DFT results

At the r2SCAN level, YCo₂In (space group No. 51) shows a log-log slope of magnetic moment versus volume of 0.53 and a hydrostatic bulk modulus of 95.8 GPa.
According to r2SCAN, Fr2BaZn3F12 (space group R-3m) has a Ba 5d PDOS at EF (states/eV/Ba atom) of 0.009, a Zn 3d PDOS at EF (states/eV/Zn atom) of 0.42 and a F 2p PDOS at EF (states/eV/F atom) of 0.24.
At the r2SCAN level, LaMg₂Cu₂Ge₂ (space group No. 166) shows a ρλ along the worst axis of 25.1 ×10⁻¹⁶ Ω m².
According to r2SCAN+rVV10, CdSnBi2 (space group I-42d) has a first-neighbor distance r(Cd–Bi) of 2.88 Å and a first-neighbor distance r(Sn–Bi) of 2.92 Å.
In the lab, MgF2 (P42/mnm) shows an optical gap of 11.8 eV (single crystal). According to HSE06, MgF₂ (space group No. 141) has a calculated energy band gap of 9.4 eV.
At the r2SCAN level, Ni₂SbTe (space group No. 57) shows a CIELAB lightness of 81, a CIE 1976 a* coordinate of 1, a CIELAB yellow-blue coordinate b* of 20 and a chroma C* of 20.
At the r2SCAN with spin–orbit coupling level, RbPbIO6 (space group P6322) shows a spin splitting ΔEVB of 0.00 meV and a spin splitting of the conduction band of 0.00 meV.
At the r2SCAN level, Pt₃Cu₃Zn₂ (space group No. 47) shows an interband contribution to ε2 at 0.5 eV of 44, an interband contribution to ε2 at 0.75 eV of 31, an interband contribution to ε2 at 1 eV of 32, an interband contribution to ε2 at 1.25 eV of 31, an interband contribution to ε2 at 1.5 eV of 24 and an interband contribution to ε2 at 2 eV of 17.
At the r2SCAN shifted to the HSE06 gap level, Ga₂SiS (space group No. 122) shows a refractive index at 589 nm (E ⊥ c) of 3.55 and a nc(589 nm) of 3.79.
According to r2SCAN+rVV10 shifted to the HSE06 gap, Zr₃SBr₇ (space group No. 156) has a refractive index at 589 nm (E ⊥ c) of 2.57 and a nc(589 nm) of 2.30.
At the r2SCAN level, AgCd₂(PO₄)₂ (space group No. 2) shows an average volume per atom of 13 Å³/atom.
According to r2SCAN+rVV10 shifted to the HSE06 gap, TeS₂ (space group No. 60) has a calculated onset energy in excess of the band gap Eg of 0.22 eV, a photon energy at which the direct absorption coefficient reaches 10 μm⁻¹ of 2.59 eV, a linear absorption coefficient (direct transitions, 589 nm) of 0.76 per μm and a limiting efficiency of a 0.5-micrometre-thick solar cell based on the direct absorption spectrum of 18.3 %.
According to r2SCAN, ZrIrSi (space group No. 62) has a CIELAB lightness of 75, a CIE 1976 a* coordinate of 2, a CIELAB yellow-blue coordinate b* of 3 and a chroma C* of 4.
At the r2SCAN level, Sc₆GeSe₃S₂ (space group No. 12) shows an electronic DOS at the Fermi energy of 0.45 per eV per atom.
According to HSE06, CsRbCu₂F₈ (space group No. 82) has a calculated energy band gap of 3.9 eV.
According to r2SCAN, Y3CuGa3 (space group C2/m) has an average QTAIM charge of Y of 1.60 e, an average QTAIM charge of Cu of -0.84 e and an average QTAIM charge of Ga of -1.32 e.